{"compound": "CaCo(SO4)2", "space_group": "No. 12", "method": "r2SCAN+U", "formation energy from the elements [eV atom⁻¹]": -2.00}
{"compound": "Mn3Pt12Ag", "space_group": "No. 123", "method": "r2SCAN meta-GGA", "formation energy from the elements [eV atom⁻¹]": -0.39}
{"compound": "EuTa2O6", "space_group": "No. 123", "method": "r2SCAN meta-GGA", "formation energy from the elements [eV atom⁻¹]": -3.26}
{"compound": "ordered Cs0.25Li0.75NO3", "space_group": "No. 155", "method": "r2SCAN meta-GGA", "formation energy from the elements [eV atom⁻¹]": -0.97}
{"compound": "SnSbF5", "space_group": "No. 9", "method": "r2SCAN meta-GGA", "formation energy from the elements [eV atom⁻¹]": -2.42}
{"compound": "Cu2Nb3S6", "space_group": "No. 156", "method": "r2SCAN+rVV10", "formation energy from the elements [eV atom⁻¹]": -1.01}
{"compound": "CrNi15Ge4", "space_group": "No. 123", "method": "r2SCAN meta-GGA", "formation energy from the elements [eV atom⁻¹]": -0.18}
{"compound": "Ni21Pt2B6", "space_group": "No. 225", "method": "r2SCAN meta-GGA", "formation energy from the elements [eV atom⁻¹]": -0.19}